Simulation summary

crystal, case, method, remark, result
Ni(CH2CHCH2)2 adsorbed on Ni/Si-terminated NiSi(010) (axes b < a < c), -, RPBE//rev-vdW-DF2, "the same calculation in rev-vdW-DF2 missed its lab check on binding energies; some starts fell apart, so it may be short-lived", Gibbs adsorption energy within the harmonic approximation at 200 °C and 10 Pa -0.21 eV; Gibbs adsorption energy within the harmonic approximation at 300 °C and 10 Pa 0.09 eV; Gibbs adsorption energy within the harmonic approximation at 400 °C and 10 Pa 0.40 eV
the reaction Ir(MeCp)(cod)* → Ir(cyclo[CCH2CH2CHCHCH2CH2CH])(MeCp)* + H* on Ir(111) precovered with 3.7 N per nm², "1.61 nm² cell, cod: 1,5-cyclooctadiene", rev-vdW-DF2, "this method puts whole depositions too far uphill; an adsorbate's ring lies on the surface, and has nearly left its metal", "reaction energy relative to isolated adsorbed species, without coadsorbate interactions -1.86 eV"
reactant complex of the gas-phase abstraction Mo((CH3)3CN)2(N(CH3)2)2 + CH3 → Mo(CH3C(CH2)(CH3)N)((CH3)3CN)(N(CH3)2)2 + CH4, total electron spin 1/2, ωB97X-D3(BJ), -, "S − ΣS(free reactants) at 298 K, 1 bar -114.0 J/(mol K); Hirshfeld charge of the first reactant fragment 0.00 e; sum of atomic spin populations over the first reactant 0.04"
substitutional N on the O site near the interface of Al2O3 on Al0.25Ga0.75N(0001), "1.0 Å into the amorphous Al2O3 from interface 1, the Ga face, (0001), of Al0.25Ga0.75N against Al2O3, at a site bonded to 2 Al + 1 Ga, Fermi level at the VBM of Al0.25Ga0.75N, against N2 molecules and O2 molecules", HISS, one site in one model; not checked against measurements, ΔHf (q = 0) 4.79 eV; ΔHf (q = -1) 7.77 eV